Calculated properties

With r2SCAN meta-GGA, we obtain for Ti at the Σ3(110) twist GB in bcc Mo (solute coverage of 1.19 nm⁻²) (remark: this method missed its lab check; the solute's site lies off the boundary plane) a strongest-binding-site segregation energy, relative to the most stable site in bulk Mo (negative if bound) of 0.12 eV.